Simulation summary

| Compound | Space group | System | Method | Remark | Result |
|---|---|---|---|---|---|
| α-Al2O3 | R-3c | Mg on Al's site next to N on O's site, charge -1, spin 1/2, about C1 symmetry, nucleus: O with 4 Al at 1.85 to 1.97 Å, 2.66 Å from the atom with the most spin | DD-PBE0 on HSE06 geometries | - | isotropic ¹⁷O hyperfine coupling a -12.5 MHz; axial ¹⁷O hyperfine coupling b (A∥ = a + 2b) -4.46 MHz; quadrupole coupling eQVzz/h of ¹⁷O 2.31 MHz; net spin on the atom (in its Voronoi cell) 0.025 electrons |
| C_3≡C• centre near the SiO2/diamond(111) interface | - | 0.7 Å into the diamond from interface 1, total charge 0, reaction: C• + H2O → C-OH + H | r2SCAN + harmonic transition-state theory | one path at one site in one model; an end point may not be fully relaxed; only H's modes are counted; no tunnelling; not checked against measurements | kinetic isotope effect on the forward rate, hydrogen over deuterium (at 125 °C) 8.1; kinetic isotope effect on the forward rate, hydrogen over deuterium (at 400 °C) 3.4; kinetic isotope effect on the reverse rate, hydrogen over deuterium (at 125 °C) 1.3; kinetic isotope effect on the reverse rate, hydrogen over deuterium (at 400 °C) 1.4 |
| amorphous In-Ga-Zn oxide (In:Ga:Zn = 3:1:2) | - | O atom (bonded to 4 In; 2.52 Å from the defect) at an O vacancy holding one H (charge -1; as H on metal; the missing O was bonded to 3 In and 1 Ga; nearest metals In at 2.0 Å, Ga at 2.1 Å, In at 2.2 Å, In at 2.2 Å and Zn at 3.3 Å) | DFT (r2SCAN) | not checked against measurements; a learned potential made the glass; it may ionize in a larger cell; metals trap two of the electrons, and in HSE06 such forms are almost never as stable as charge +1; without the cell's charged background, about 0.2 eV higher per unit of positive charge; with the core hole its sign may differ | initial-state O 1s binding-energy shift (relative to its element's mean in the defect-free film) -0.05 eV; initial-state O 1s binding-energy shift (relative to the same atom without the defect) 0.02 eV |
| free-standing defect-free H-phase WSe2 monolayer with one Ti adatom, at 2% biaxial tensile strain | - | - | r2SCAN+rVV10 | not checked against measurements; a trap on the path costs more to leave; assumes that the spin changes freely | barrier to pass through the sheet from where it lands 0.49 eV |